DFT results

Mn5Fe3 (space group R32) / optB88-vdW (remark: doubtful: it includes the strain energy of another functional's geometry) / alloy formation energy referenced to the Pm-3n phases of manganese and iron: 254.7 meV per atom
Mn3Fe5 (space group R32) / optB88-vdW (remark: doubtful: it includes the strain energy of another functional's geometry) / alloy formation energy referenced to the Pm-3n phases of manganese and iron: 297.3 meV per atom